Simulation summary

| crystal | case | method | energy difference ΔE between the second-lowest and lowest electronic configurations found at a separation of 2.6 Å [eV] | energy difference ΔE between the second-lowest and lowest electronic configurations found at a separation of 2.8 Å [eV] |
|---|---|---|---|---|
| O + Xe system (two neutral atoms in free space) | lowest of the calculated electronic states | scalar-relativistic r2SCAN | 0.68 | 0.40 |